DFT results

r²SCAN gives Mg substituting for Cu at the Σ5 (210)[001] symmetric tilt grain boundary in fcc Cu (one Mg atom per 0.14 nm² of boundary, pulled along its normal at 0 K with the lateral lattice held, 30-site bicrystal 3.6 Å across at its narrowest with boundaries 12 Å apart, strain counted from the clean bicrystal's length) (remark: not fully relaxed) a largest interstitial hole radius at 21% strain, measured to the nearest atom centre of 2.8 Å and a largest shear offset between neighbouring atoms at 21% strain of 1.6 Å.

r²SCAN gives Ca interstitial at the Lomer dislocation in elemental silicon (Fd-3m, cubic) (Burgers vector 1/2⟨110⟩, line along ⟨110⟩, glide plane (001), core structure: 5/7 ring, one defect per 15.4 Å of line) (remark: the crystal between the cell's cores is strongly sheared) a d_min(Ca–X) in bulk, X = any neighboring atom, charge state +2 of 2.58 Å and a Löwdin charge of Ca in the bulk, charge state +2 of 1.78 e.

r²SCAN predicts that Ag solute at the CSL-matched Cu(111)‖Mo(110) interface (1 solute per 1.11 nm², 10:8 surface unit cell match, twist angle 5.3°, Mo strain 0.3% and -1.7%) (remark: not checked against measurements; an idealized interface, with no sites tried inside the Mo; the conductor would break within itself first) has a ΔE_seg^s, bulk Cu substitutional site → Cu fracture surface (negative if segregation is favored) of -0.60 eV.

HISS predicts that interstitial hydrogen close to the interface of a-SiO2 on 1L MoS2 (0.4 Å into monolayer MoS2 from interface 1, bonded to 1 O in charge state +1 and to 1 H in charge state -1) (remark: one site in one model; includes a wider rearrangement of the stack; the defect moves or rebonds away from this site; its depth differs with its charge; the same calculation in HSE06 missed its lab check) has a U_eff (q = 0) of 0.10 eV.

rev-vdW-DF2 gives the transition state for O diffusion into Ru(10-11) (1.5 × 10¹⁴ O atoms/cm², between the preferred subsurface site in the top 2.15 Å and the preferred site 2.15–4.3 Å deep) a height h of O above the top atoms of the bare surface of -3.45 Å, a shortest O–Ru distance of 1.89 Å and a Bader charge on O of -0.94 e.

r2SCAN on HSE06 geometries gives the F_O–Va_O pair in hafnium(IV) silicate (I41/amd, tetragonal) (charge 0, spin 1/2, about Cs symmetry, nucleus: Si with 2 O at 1.69 Å, with the most spin) (remark: this charge is never the stable one; the isotropic part lacks core polarization) a ²⁹Si isotropic hyperfine coupling constant of -67.4 MHz and an anisotropic part b of the silicon-29 hyperfine interaction (where A∥ = a + 2b) of -57.7 MHz.

PBEsol on HSE06 geometries gives the point defect Rh_Si in β-trisilicon tetranitride (charge -2, spin 3/2, about Cs symmetry, nucleus: N with 3 Si at 1.71 to 1.74 Å, 4.53 Å from the atom with the most spin) a ¹⁴N isotropic hyperfine coupling constant of 1.40 MHz, a dipolar hyperfine coupling T of ¹⁴N (A∥ = A_iso + 2T) of 0.28 MHz, a CQ(¹⁴N) of -2.16 MHz and a net spin within the atom's Voronoi cell of 0.017 electrons.

PBEsol predicts that polar orthorhombic Hf0.5Zr0.5O2 (space group 29) with cation-site Pr at 6.25% and compensating O vacancies on 1.56% of the O sublattice (stress-free, Hf15Zr15Pr2O63 SQS supercell, one configuration) (remark: not checked against measurements) has an a-axis length of 5.268 Å, a b lattice parameter of 5.058 Å and a c lattice parameter of 5.095 Å.

HSE06 gives Cl_O in amorphous In-Zn oxide (In:Zn = 1:3) (O site originally coordinated by three Zn at 1.98, 2.03 and 2.04 Å and one In at 2.06 Å) (remark: a learned potential made the glass; not checked against measurements; one site in one model) a Fermi level, counted upwards from the conduction band minimum, at which the ion takes two electrons and parts into a neutral O vacancy and a distant ion (charge +1) of 0.53 eV.

r2SCAN on HSE06 geometries predicts that the point defect In_Hf in o-hafnium(IV) oxide (Pca21, orthorhombic) (charge -2, spin 1/2, about C1 symmetry, nucleus: Hf with 7 O at 2.03 to 2.29 Å, 3.67 Å from the atom with the most spin) (remark: this charge is never the stable one; the electron may be partly the host's own; the isotropic part lacks core polarization) has an A_iso(¹⁷⁷Hf) of 5.64 MHz and an axial part (A∥ − A_iso)/2 of the ¹⁷⁷Hf hyperfine tensor of -0.34 MHz.

r2SCAN on r2SCAN+rVV10 geometries gives the reaction Y-O + H2 → Y-H + H-O of one molecule with one Y-O bond in non-crystalline Y2O3 (single 2.29 Å bond picked for low TS energy, attacked Y 6-fold coordinated by O, leaving O 3-fold coordinated by Y with its other bonds at 104° and 151° to this one) (remark: barely checked against measurements; a learned potential made the glass; probably about 0.2 eV too low, to judge by coupled cluster on molecules; the search is unsure in glasses with a metal; the attacked bond doesn't fully break) an energy of the activated complex relative to the free gas and the bare glass of 0.38 eV.

r²SCAN predicts that a Zn atom (bonded to 4 O; 3.71 Å from the defect) at an O vacancy holding one H (charge -1; as H on metal; the missing O was bonded to 2 Ga and 1 Zn; nearest metals Ga at 1.4 Å, Ga at 1.6 Å, Zn at 1.7 Å, Zn at 3.2 Å and Zn at 3.3 Å) in amorphous Ga-Zn oxide (Ga:Zn = 1:5) (remark: such values missed their lab check; a learned potential made the glass; it may ionize in a larger cell; metals trap two of the electrons, and in HSE06 such forms are almost never as stable as charge +1) has a C_Q (e²qQ/h) of ⁶⁷Zn of -24.2 MHz and a quadrupolar asymmetry of 0.73.

PBE0-D3(BJ)//ωB97X-D3(BJ) gives the reactant-side complex (gas-phase ligand exchange, RuHCl(CO)3 + BH3 → RuH2(CO)3 + BH2Cl) (spin multiplicity 1) (remark: not checked against measurements) a 298 K enthalpy referenced to the isolated reactants of -70.0 kJ mol⁻¹.

DD-PBE0 on HSE06 geometries gives La on Hf's site next to a vacancy of O in HfZrO4 (Pc) (polar orthorhombic phase, Hf and Zr in alternate (001) planes, charge -2, spin 1/2, on the O site with 2 Hf and 1 Zr at a mean 2.11 Å, about C1 symmetry, nucleus: Zr with 7 O at 2.00 to 2.29 Å, with the most spin) (remark: hardly checked against measurements for such a metal; much of the isotropic part may be the PAW potential's error; the isotropic part is numerically unsure by about 3 MHz; the orbital term is left out, and may be large; the isotropic part lacks core polarization) a ⁹¹Zr isotropic hyperfine coupling constant of 26.3 MHz.

r²SCAN predicts that tantalum trialuminide (I4/mmm, tetragonal) (D0₂₂ lattice under equibiaxial tension in (100), out-of-plane stress relaxed) (remark: past the first instability in r2SCAN) has a volume strain εV at 9% in-plane biaxial strain of 11.2 %, a volume strain εV at 10% in-plane biaxial strain of 11.9 %, a volume strain εV at 11% in-plane biaxial strain of 12.1 % and a volume strain εV at 12% in-plane biaxial strain of 10.7 %.

HSE06 predicts that the point defect O_i in Ga7AlAs8 (F-43m, cubic) (alloy with an ordered atomic arrangement) (remark: a lower state may be missing; spin-orbit coupling matters here, and is left out; a charge may not be stable; this method missed its lab check) has a (0/2−) charge transition level above the VBM of 1.37 eV and a (0/2−) charge transition level below the CBM of 0.11 eV.

r2SCAN + harmonic transition-state theory predicts that an excess carbon atom in a-TaN (averaged over cells, tunneling neglected) (remark: not checked against measurements; a most stable site has a host atom moved to another place, and a lower one may have been missed; an unconverged hop may be higher; leaves out a cell with no converged saddle; for H in metallic glasses such barriers are mostly above the measured ones; a learned potential made the glass; may be off by several orders of magnitude) has a log₁₀ D (D in m²/s) at 25 °C of -78.6, a log₁₀ D (D in m²/s) at 100 °C of -64.1 and a log₁₀ D (D in m²/s) at 400 °C of -38.4.

RPBE on r2SCAN geometries gives Nb migration by the vacancy mechanism in RuTi (Pm-3m) (on Ru's site, paired with a vacancy of Ru) (remark: the same calculation in r2SCAN missed its lab check; a structure wasn't relaxed in its final electronic state; an upper bound) an Ea for diffusion at constant cv of 3.89 eV.

RPBE//r2SCAN+rVV10 predicts that the reaction Ca* + TMEDA(g) → Ca(TMEDA)* (TMEDA = tetramethylethylenediamine) at a top Ca atom (originally bonded to 7 F) on (111) surface of CaF2 (A = 1.52 nm² per surface cell) (remark: not checked against measurements) has a ΔE_rxn for the ligand-uptake step of 0.38 eV.

r2SCAN molecular dynamics gives the O recoil in magnesium monoxide (Fm-3m, cubic) (coordination 6 Mg, 184-atom box, 0 K, recoil angle ≈3° to [211] and 33° to a PKA-to-neighbor bond vector, impact parameter b = 1.1 Å for Mg 1.8 Å ahead) a maximum excursion d_max of the primary knock-on atom (PKA) following a recoil of 39.1 eV of 2.59 Å and a maximum excursion d_max of the primary knock-on atom (PKA) following a recoil of 42.8 eV of 3.33 Å.

r2SCAN+rVV10 predicts that Mg_2/h-BN monolayer (most stable configuration found, no reaction with the surface) (remark: this method missed its lab check) has a cluster binding energy per atom vs. separated adatoms on the surface (positive = bound) of 0.07 eV, a binding energy of one atom to the rest of the adsorbed cluster, relative to an isolated adatom (positive if bound) of 0.14 eV, a ΔE per atom relative to bulk metal of 1.61 eV and a cluster binding energy per atom with respect to atoms in vacuum (> 0 if bound) of 0.21 eV.

rev-vdW-DF2//r2SCAN+rVV10 predicts that a neutral B atom on Al's site in clean AlN(000-1)-(2×2) with Al adatoms (lateral cell area of 1.00 nm²) (remark: r2SCAN+rVV10 missed its lab check) has an adatom-site segregation energy from layer 6, negative if favorable of -1.32 eV, an E_seg(6→2), negative = favourable of -0.84 eV and a fourth-layer segregation energy, referenced to the sixth layer, negative if favourable of -0.12 eV.

HSE06 ΔSCF on r2SCAN+rVV10 geometries predicts that a C atom (bonded to 3 H and Ga; one of 2 alike) of intact adsorbed GaMe3 on bare, unpassivated (-111) surface of the monoclinic polymorph of ZrO2 (surface coverage 0.75 nm⁻²) (remark: not checked against measurements) has a C 1s core-level shift relative to C bonded to 3 H and Ga in gas-phase GaMe3 of -1.02 eV.

HISS gives an As dangling bond (backed by two Ga and one In) with O in place of the As near the interface of Al2O3 on In0.5Ga0.5As(110) (lower In0.5Ga0.5As (110) face against Al2O3, interface 2, 1.0 Å into In0.5Ga0.5As) (remark: one site in one model; one charge is only metastable; the defect moves or rebonds away from this site; a nearby site is lower; a lower state of another sort isn't counted; includes a wider rearrangement of the stack; the same calculation in HSE06 missed its lab check) an E(0/-1) − EV, with EV of In0.5Ga0.5As of 1.02 eV.